Calculated properties

crystal, space group, case, method, remark, result, expt.
InGaAlAs3, Pmm2, -0.75% uniaxial strain along [001], PBEsol, -, calculated smallest direct gap 0.491 eV, -
titanium orthosilicate, Cmmm, -, mBJ, -, electron effective mass 1.12 electron masses, -
MgZnO2, R-3m, -, r2SCAN, -, static dielectric constant 15.8, -
Hf4Mo2BN, P-3m1, -, RPBE, doubtful: it includes the strain energy of another functional's geometry, formation energy -0.27 eV per atom, -
GeSiO4, P2_1/c, +2% uniaxial strain along [001], GLLB-SC, -, calculated band gap 4.74 eV, -
TiGe, F-43m, on the lattice of SnGe, PBE, without LO-TO splitting, highest zone-center phonon 183 cm⁻¹, -
LiBiO3, R3, -, PBEsol, -, energy relative to the R3c order 139.6 meV/atom, -
AuIn4, C2/m, -1% biaxial strain in the (100) plane, PBEsol, -, longest distance from Au to its first shell of neighbours 2.806 Å; strain normal to the (100) plane 1.127 %, -
CuZr, Pm-3m, +2% biaxial strain in the (111) plane, PBEsol, -, "mean Fermi velocity 2.898 10⁵ m/s; energy relative to the unstrained cell 7.881 meV/atom; mean in-plane stress, positive in tension 3.795 GPa", -
NaCuS, P4/nmm, -, HSE06, -, calculated smallest direct gap 1.663 eV, -
boron nitride, P-6m2, +2% biaxial strain in the (0001) plane, GFN1-xTB (tight binding), -, lowest optical phonon at the zone centre (negative if imaginary) 14.44 cm⁻¹, -
SrAl2Si2, P-3m1, -1% uniaxial strain along [0001], CHGNet 0.3.0 (machine-learned potential), without LO-TO splitting, highest zone-center phonon 208 cm⁻¹, -
Mn3AuZn4, Cmmm, -, LDA, -, magnetic moment 1.02 μB per atom, -
NiCu2, Fm-3m, -, PBEsol, -, volume 13.1 Å³ per atom, -
NbNi3, Pmmn, -, PBE, -, density of states within about 0.2 eV of the Fermi level 0.673 states/eV per atom, -
BaMnSO2, P4/mmm, on the lattice of SrMnSO2, PBE, "doubtful: the average over energy may be far from the value at the Fermi level itself, and can even change the other way", density of states within about 0.4 eV of the Fermi level 0.342 states/eV per atom, -
Ga3Al2As3Sb2, I-4m2, at 3 GPa, PBE, without LO-TO splitting, highest zone-center phonon 366 cm⁻¹, -
galena (PbS), Fm-3m, started as R3m, PBE, -, bulk modulus 51 GPa, "bulk modulus 62 GPa (298 K, adiabatic)"
TiMoSTe3, P3m1, -, SevenNet-0 (machine-learned potential), doubtful: it includes the strain energy of another functional's geometry, formation energy -0.68 eV per atom, -
Ge3Si, P-4m2, +1% uniaxial strain along [001], HSE06@PBE, -, calculated band gap 0.66 eV, -
Ga4Sb3P, P-43m, -, PBEsol, -, formation energy -0.14 eV per atom, -
BaCaSi4, P2/m, "+2% uniaxial strain along [010], other dimensions held", PBE, -, mean distance to the nearest neighbour 2.669 Å; shortest distance from Si to its first shell of neighbours 2.399 Å; longest distance from Si to its first shell of neighbours 2.490 Å, -
HfMoN2, P-6m2, -, PET-OMat-S (machine-learned potential), -, volume 10.9 Å³ per atom, -
La2O3, P6/mmm, "+2% biaxial strain in the (0001) plane, other dimensions held", PBE, -, "energy relative to the unstrained cell 10.53 meV/atom; mean in-plane stress, positive in tension 3.480 GPa", -